Simulation summary

Crystal  Symmetry  System  Functional  Remark  Ionization potential (IP) [eV]  lab value
brucite (MgH2O2)  -  two-dimensional structure, 3 monolayers  optB86b-vdW  -  4.60  -
CuPt-ordered InGaP2  R3m, No. 160  (11-20) slab, film thickness 10.0 Å  DFT (r2SCAN)  -  5.46  -
WMoSe4  Pmmn  sheet, 3 layers  DFT-PBE  -  4.94  -
silicon disulfide (SiS2)  -  two-dimensional structure  HSEsol  -  7.38  -
monoclinic Sn2S3Se  Pm, No. 6  two-dimensional structure, layer number N = 1  PBEsol+D3(BJ)  doubtful  6.16  -
3C-silicon carbide  -  (110) slab, d_slab = 7.7 Å, hydrogen termination  DFT (LDA)  -  5.28  -
beta-TaNO  -  (001) slab, film thickness 10.3 Å  PBE0@PBE  -  8.03  -
tetragonal TiGeO4  I41/a, No. 88  (001) slab, film thickness 7.7 Å  DFT (LDA)  -  7.77  -
calcium aluminum silicide (CaAl2Si2)  -  (11-20) slab, ca. 8 Å thick, outermost calcium exchanged for strontium  DFT-PBEsol  -  3.46  -
rhombohedral BeGeAs2  R3m, No. 160  (11-20) slab, film thickness 3.8 Å  PBE+D3(BJ)  -  5.30  -
Ge2Si  I-4m2  (100) surface, 8.0 Å film, hydrogen-capped  vdW-DF2  -  4.89  -
InGaAlN3  P21  (100) surface, 9.8 Å film  DFT-PBEsol  -  5.46  -
silica (SiO2)  -  (110) slab, ~12 Å thick  DFT (r2SCAN)  -  8.35  -
rock-salt cesium chloride  -  (110) slab, film thickness 22.5 Å  SCAN  -  5.76  CsCl (Pm-3m): ionisation energy = 7.71 eV (photoelectric threshold)
SnPbSSe  -  two-dimensional structure  DFT (r2SCAN)  -  4.25  -
monoclinic hafnium zirconium sulfide (HfZrS4)  C2/m, No. 12  two-dimensional structure, 2 monolayers  PBE0@PBE  -  7.22  -
SiGeAsP  -  two-dimensional structure  PBE0@PBE  -  6.24  -
CuPt-ordered GaAlAs2  R3m  (11-20) surface, 6.0 Å film  PBE+D3(BJ)  -  5.17  -
orthorhombic hafnium titanate (HfTiO4)  Pmn21, No. 31  (100) slab, film thickness 3.9 Å  hybrid DFT (HSE06)  -  8.68  -
cubic sodium telluride (Na2Te)  Fm-3m, No. 225  (311) slab, film thickness 8.7 Å  DFT-PBEsol  -  3.89  -
tetragonal SnGeO4  P-421m, No. 113  (100) slab, film thickness 9.2 Å  optB88-vdW  -  8.12  -
monoclinic hafnium titanium sulfide (Hf2TiS6)  C2/m, No. 12  two-dimensional structure, 2 monolayers  WC  -  6.09  -
SnSiO4  P21212  (010) surface, 4.9 Å film  DFT-PBEsol  -  8.13  -
rhombohedral magnesium zinc oxide (MgZnO2)  R-3m, No. 166  (11-20) slab, film thickness 4.5 Å  PBE0@PBE  -  6.12  -